Computed values

We ran GGA-PBEsol on orthorhombic RuW$_{3}$CN$_{3}$ (#38) and found that its formation energy is -0.13 eV/atom. We ran HSE on tetragonal KNa$_{2}$AsS$_{4}$ (#121) and found that its calculated band gap is 3.23 eV. When SnPtS2Se2 (P-3m1) (+1% biaxial strain in the (0001) plane) is calculated with rVV10 (remark: without LO-TO splitting), the highest zone-center phonon frequency is 294 cm-1. We ran GGA-PBEsol on BaSrSn (F-43m) (remark: without LO-TO splitting) and found that its highest zone-center phonon frequency is 98 cm-1. We ran MACE-MPA-0 (machine-learned potential) on rhombohedral Ba$_{2}$HgO$_{3}$ (#166) (remark: without LO-TO splitting) and found that its highest zone-center phonon frequency is 651 cm-1. When tetragonal ordered GeAs$_{0.25}$P$_{0.75}$ (#107) is calculated with r²SCAN, the volume is 18.5 Å³/atom. When MgZnSn2As4 (I-4) (+1% biaxial strain in the (100) plane) is calculated with r²SCAN, the energy relative to the unstrained cell is 1.298 meV/atom and the mean in-plane stress, positive in tension is 0.775 GPa. When tetragonal CaPt$_{3}$B (#99) is calculated with GGA-PBEsol (remark: without LO-TO splitting), the highest zone-center phonon frequency is 620 cm-1. When trigonal Hf$_{2}$N (#164) is calculated with r²SCAN, the formation energy is -1.36 eV/atom. We ran LDA on orthorhombic ordered AlAs$_{0.5}$Sb$_{0.5}$ (#31) and found that its hole mass (harmonic mean over directions) is 0.210 m_e. When B19 WIr (#51) ((010)-plane biaxial strain: -0.75%) is calculated with vdW-DF2 (remark: without LO-TO splitting), the highest zone-center phonon frequency is 171 cm-1. We ran r²SCAN+rVV10 on tetragonal RuRh$_{4}$Co$_{5}$ (#123) and found that its formation energy is 0.03 eV/atom.